DFT results

Within PBEsol+SOC, BaMn2PbGe in Cmcm (remark: not the ground state) is found to have a net moment of 1.32 μB/atom. Within r2SCAN+rVV10, Co2ZrGe in Immm is found to have a net moment of 0.50 μB/atom. FeAlSr6O2 in Fm-3m (-1.5% uniaxial strain along [111]) was studied in LDA, where its net moment equals 0.22 μB/atom. Sn2Pr2O5S2 in I4/mmm was studied in r2SCAN, where its net moment equals 0.36 μB/atom. Within optB88-vdW, Ti2Co in I4/mmm is found to have a net moment of 0.06 μB/atom. Within HSEsol, IrMn3Hf2 in R-3m (-3% biaxial strain in the (11-20) plane) (remark: not the ground state) is found to have a net moment of 1.37 μB/atom. Experimentally, ZnMn3C (Pm-3m) has a saturation moment per atom of 0.6 μB (perovskite). ZnMn3C in Pm-3m was studied in PBEsol, where its net moment equals 1.11 μB/atom. Within r2SCAN+rVV10, InHgMoF6 in P312 (remark: doubtful: it relaxed to a cell whose proportions differ from the given one's by over 8%) is found to have a net moment of 0.11 μB/atom. Mn3Nb2Sc in P4/mmm was studied in PBEsol, where its net moment equals 0.20 μB/atom. Ag3Ru in P-6m2 was studied in r2SCAN (remark: doubtful), where its net moment equals 0.38 μB/atom. Within r2SCAN, Ni2SmP2 in Fmmm is found to have a net moment of 0.00 μB/atom. Within vdW-DF-C09, MoTlOCl4 in C2 (+0.75% biaxial strain in the (100) plane) is found to have a net moment of 0.14 μB/atom. Within PBEsol, Sr3FeCu2O6 in C2/m (on the lattice of Ca3FeCu2O6) is found to have a net moment of 0.28 μB/atom. Within r2SCAN, RuLaCa2O6 in P-1 (on the lattice of Ba2LaRuO6) is found to have a net moment of 0.30 μB/atom. Within r2SCAN, RuLaBa2O6 in P-1 (+1% biaxial strain in the (100) plane, other dimensions held) (remark: not the ground state) is found to have a net moment of 0.30 μB/atom. TaVZr2 in R-3m was studied in HSE06 (remark: not the ground state), where its net moment equals 0.69 μB/atom. Within PBEsol, Al6Fe3Mn in Amm2 is found to have a net moment of 0.20 μB/atom. Measurements on unstrained Ni3Al (L12, Pm-3m) find a saturation moment per atom of 0.0575 μB. Within HSE06, γ′-Ni3Al in Pm-3m (+3.6% biaxial strain in the (110) plane, other dimensions held) is found to have a net moment of 0.32 μB/atom. Sc2Ti3Ir in R-3m was studied in r2SCAN+SOC, where its net moment equals 0.68 μB/atom. Within HSE12, AlRuBa2O6 in Fm-3m (+1.5% shear strain between [110] and [001]) (remark: not the ground state) is found to have a net moment of 0.30 μB/atom. Pt9FeMn2 in P-3m1 was studied in HSE06, where its net moment equals 1.30 μB/atom. Within PBEsol+SOC, Co2BaSb2 in I4/mmm is found to have a net moment of 0.35 μB/atom. Within PBEsol, Pd2Co3La in Cmmm (-2% uniaxial strain along [010]) is found to have a net moment of 0.77 μB/atom. Within vdW-DF, Sc2TiCo3 in P2/m is found to have a net moment of 0.18 μB/atom. L21 InCu2Gd was studied in HSE12s, where its net moment equals 1.79 μB/atom. Ga2CrSe4 in P-3m1 (on the lattice of CrGa2S4) was studied in TM, where its net moment equals 0.49 μB/atom. Within LDA, AlMoMnW in F-43m (on the lattice of WMnFeAl) is found to have a net moment of 0.00 μB/atom. Within HSE12, OsAlCl6 in R-3m (remark: not the ground state) is found to have a net moment of 0.00 μB/atom. TiYSe in P4/nmm was studied in LDA, where its net moment equals 0.12 μB/atom. Within PBEsol+SOC, CrCuSe4 in P2/m (on the lattice of CrAuSe4) is found to have a net moment of 0.00 μB/atom. VFeB2 in Amm2 (at 10 GPa) was studied in SOGGA11, where its net moment equals 0.40 μB/atom. PtNiCoSc3 in I4/mmm was studied in HISS, where its net moment equals 0.18 μB/atom.